Computed values

An In atom (bonded to 4 O; 3.73 Å from the defect) at an O vacancy holding one H (charge -1; as H on metal; the missing O was bonded to 2 In and 1 Zn; nearest metals In at 1.6 Å, In at 1.8 Å, Zn at 2.2 Å, Zn at 2.6 Å and In at 3.4 Å) in InGaZnO4 (amorphous, low density, 5.24 g/cm³) was studied in LAK on r2SCAN geometries (remark: such values missed their lab check, which had only other elements; a learned potential made the glass; metals trap two of the electrons, and in HSE06 such forms are almost never as stable as charge +1), where its ¹¹⁵In quadrupolar coupling constant C_Q equals 260 MHz.
An In atom (bonded to 5 O; 2.61 Å from the defect) at interstitial H (charge -1; as a hydroxyl; nearest metals Zn at 2.5 Å, Zn at 2.6 Å, In at 2.6 Å, In at 2.8 Å and Ga at 2.8 Å) in amorphous In-Ga-Zn oxide (In:Ga:Zn = 2:1:1) was studied in HSE06 on r2SCAN geometries (remark: such values missed their lab check, which had only other elements; a learned potential made the glass; metals trap two of the electrons, and in HSE06 such forms are almost never as stable as charge +1; includes a lasting rearrangement of the glass), where its ¹¹⁵In quadrupolar coupling constant C_Q equals -156 MHz.
An In atom (bonded to 5 O; 3.61 Å from the defect) at interstitial H (charge -1; as H on metal; nearest metals Zn at 1.7 Å, In at 1.9 Å, In at 2.9 Å, Zn at 3.1 Å and In at 3.5 Å) in amorphous In-Ga-Zn oxide (In:Ga:Zn = 5:1:3) was studied in LAK on r2SCAN geometries (remark: such values missed their lab check, which had only other elements; a learned potential made the glass; usually not the lowest form at this charge; includes a lasting rearrangement of the glass; the sign means little, as η is near 1), where its ¹¹⁵In quadrupolar coupling constant C_Q equals 69 MHz.